When a zero-bias junction of w-AlN(0001) with O-terminated RuO$_2$(101) on both sides (8 cation planes thick, rutile RuO2 strained to fit the film, single domain, polarized from bottom to top, with one N moved from the film's outermost layer into the electrode at the bottom interface, one per 50 Å², neutral cell, planes counted from the interface that the polarization points away from) is calculated with r2SCAN+rVV10 (remark: not checked against measurements; an electrode reconstructed; the vacancy moved or changed its form; the defect may be spread over several sites), the density of states at the Fermi level in cation plane 7 is 0.0015 per eV per cation and the density of states at the Fermi level in cation plane 8 is 0.013 per eV per cation.